InMgLa (Imma) was studied in r²SCAN, where its unscreened intraband plasma energy equals 3.47 eV, its lowest of the three principal unscreened plasma energies equals 2.72 eV, its lowest plasmon excitation energy equals 11.45 eV, its quasi-static Q_LSPR (−ε1/ε2) at 633 nm equals 0.43, its absorptance averaged over the solar spectrum in the opaque limit equals 38 % and its visible transmittance T_vis at a film thickness of 10 nm equals 24 %. ordered SrPt2Sn0.5Si1.5 (P-4m2) was studied in r²SCAN, where its unscreened intraband plasma energy equals 4.71 eV, its lowest of the three principal unscreened plasma energies equals 2.86 eV, its lowest plasmon excitation energy equals 15.39 eV, its quasi-static Q_LSPR (−ε1/ε2) at 633 nm equals 0.66, its absorptance averaged over the solar spectrum in the opaque limit equals 35 % and its visible transmittance T_vis at a film thickness of 10 nm equals 34 %. Within r²SCAN, Zn4LaCa2Si4 (Immm) is found to have an unscreened intraband plasma energy of 3.25 eV, a lowest of the three principal unscreened plasma energies of 2.06 eV, a lowest plasmon excitation energy of 14.32 eV, an absorptance averaged over the solar spectrum in the opaque limit of 52 %, a visible transmittance T_vis at a film thickness of 10 nm of 27 % and a hyperbolic bandwidth of 0.00 eV. Within r²SCAN, AlPd4Ti (C2/m) is found to have an unscreened intraband plasma energy of 4.32 eV, a lowest of the three principal unscreened plasma energies of 3.78 eV, an absorptance averaged over the solar spectrum in the opaque limit of 42 %, a visible transmittance T_vis at a film thickness of 10 nm of 22 %, a hyperbolic bandwidth of 0.00 eV and an average imaginary part of the interband relative permittivity (800–2500 nm) of 35. Within r²SCAN, NiCuAs2 (P-3m1) is found to have an unscreened intraband plasma energy of 6.03 eV, a lowest of the three principal unscreened plasma energies of 5.01 eV, a lowest plasmon excitation energy of 18.87 eV, a quasi-static Q_LSPR (−ε1/ε2) at 633 nm of 0.78, an absorptance averaged over the solar spectrum in the opaque limit of 31 % and a visible transmittance T_vis at a film thickness of 10 nm of 22 %. Al5Ni2La (Immm) was studied in r²SCAN, where its unscreened intraband plasma energy equals 4.88 eV, its lowest of the three principal unscreened plasma energies equals 4.36 eV, its lowest plasmon excitation energy equals 14.64 eV, its absorptance averaged over the solar spectrum in the opaque limit equals 42 %, its visible transmittance T_vis at a film thickness of 10 nm equals 19 % and its hyperbolic bandwidth equals 0.00 eV. Within r²SCAN, BiPu3H3 (Pm-3n) is found to have an unscreened intraband plasma energy of 1.35 eV, an absorptance averaged over the solar spectrum in the opaque limit of 60 %, a visible transmittance T_vis at a film thickness of 10 nm of 51 % and an average imaginary part of the interband relative permittivity (800–2500 nm) of 19. Fe4Co (R-3m) was studied in r²SCAN, where its unscreened intraband plasma energy equals 6.10 eV, its lowest of the three principal unscreened plasma energies equals 5.89 eV, its lowest plasmon excitation energy equals 7.00 eV, its quasi-static Q_LSPR (−ε1/ε2) at 633 nm equals 0.12, its absorptance averaged over the solar spectrum in the opaque limit equals 38 % and its visible transmittance T_vis at a film thickness of 10 nm equals 24 %.